gaseous GeMeBr⁻, doublet, anion of: bromo(methyl)germanium
functional: ωB97X-D3(BJ)
Ge-C distance: 2.032 Å
Ge-Br distance: 2.515 Å
Br-Ge-C angle: 93 degrees